formula, space group, theory, specific isochoric heat capacity cv at T = 298 K [kJ/(kg K)]
paracostibite CoSbS, -, r2SCAN meta-GGA, 0.314
Sc2CrVO6, "R3, No. 146", r²SCAN+U, 0.645
ordered Ba0.5Ca0.5CO3, "P321, No. 150", r2SCAN meta-GGA, 0.546
wurtz-stannite Cu2HgSiSe4, -, r2SCAN meta-GGA, 0.278
NiVF6, P-1, r²SCAN+U, 0.725
CaZr4(PO4)6, "R-3, No. 148", r2SCAN meta-GGA, 0.587
Sr3BiO3Cl3, "Pnma, No. 62", r2SCAN meta-GGA, 0.357
T2-MgAl2C2, P-3m1, r2SCAN meta-GGA, 0.847
MgAlON, "Pca21, No. 29", r2SCAN meta-GGA, 0.812
tetragonal KN3, I4/mcm, r2SCAN meta-GGA, 0.888
PdO2, "P63mc, No. 186", r²SCAN+rVV10, 0.377
SrAlB3O7, Cmme, r2SCAN meta-GGA, 0.640
NaAgPbBr4, "Imma, No. 74", r²SCAN+rVV10, 0.260
LuP3O9, "Cc, No. 9", r2SCAN meta-GGA, 0.496
ZnO, "R3m, No. 160", r2SCAN meta-GGA, 0.489
spinel MgSc2S4, -, r2SCAN meta-GGA, 0.642
CaCuMg30O32, "P4/mmm, No. 123", r2SCAN meta-GGA, 0.882
LaGaTe2, "P21/m, No. 11", r²SCAN+rVV10, 0.210
Sr2YAgSe4, "P2/m, No. 10", r²SCAN+rVV10, 0.282
In3PS3, "Pmn21, No. 31", r²SCAN+rVV10, 0.336
Mg3BN3, "P4/mmm, No. 123", r2SCAN meta-GGA, 0.968
Zn2PdO4, "P4122, No. 91", r2SCAN meta-GGA, 0.445
La3AlCrS7, "P21, No. 4", r2SCAN meta-GGA, 0.379
Ga2Se3, "I41md, No. 109", r²SCAN+rVV10, 0.312
SrMoN3, P1, r2SCAN meta-GGA, 0.411
Rb4SiTe4, "P42/nmc, No. 137", r²SCAN+rVV10, 0.247
CoC2N4H2, Pnnm, r2SCAN meta-GGA, 0.904
YOF, "Pbca, No. 61", r2SCAN meta-GGA, 0.499
CaCuP2O7, "P21/c, No. 14", r2SCAN meta-GGA, 0.652
Li3AuO3, "P42/mnm, No. 136", r2SCAN meta-GGA, 0.482
Bi2O2Se, I4/mmm, r2SCAN meta-GGA, 0.212
Li2Cu2TeO6, "C2/m, No. 12", r2SCAN meta-GGA, 0.574